CuZrF6 (C2/m); PBEsol+SOC; highest spin magnetic moment among all atomic sites 0.760 Bohr magnetons; maximum absolute m_orb over all atomic sites 0.080 Bohr magnetons